compound  symmetry  case  theory  result  observed
CdS  No. 186  -  HSE06 hybrid DFT  calculated lowest direct band-gap energy E$_{dir}$ 2.123 eV  CdS (sphalerite, F-43m): band gap 2.4 eV
Pb$_{2}$MoTi$_{3}$  No. 65  -  SevenNet-l3i5 (machine-learned potential)  ΔH$_{f}$ 0.0 eV per atom  -
LiAgBa$_{2}$Te$_{2}$F$_{2}$  No. 115  -  r2SCAN meta-GGA  median of the optical transition energies 5.327 eV  -
NiMnYGe$_{2}$  No. 119  -  GGA-PBEsol  lattice parameter along the a axis 3.986 Å; lattice constant c 10.19 Å; theoretical density 7.138 g/cc; average distance from each atom to its closest neighbor 2.520 Å  -
Zn$_{5}$NiTi  No. 123  +0.8% (001) biaxial strain  GGA-PBEsol  atomic volume 14 A^3/atom  -
GaSbO4  P2/c  -  HSE06 hybrid DFT  calculated lowest direct band-gap energy E$_{dir}$ 3.265 eV; median of the optical transition energies 11.31 eV  -
Be$_{2}$GeSiAs$_{4}$  No. 82  -  r2SCAN meta-GGA  atomic volume 19 A^3/atom  -
CdZnSnSe4  I-4  -  PET-OMat-S (machine-learned potential)  G$_{Hill}$ 16.17 GPa; Young's modulus (Voigt–Reuss–Hill average) 40.72 GPa; second-order elastic constant C$_{11}$ 40.90 GPa; second-order elastic constant C$_{12}$ 22.04 GPa; second-order elastic constant C$_{13}$ 21.73 GPa; second-order elastic constant C$_{33}$ 40.71 GPa  -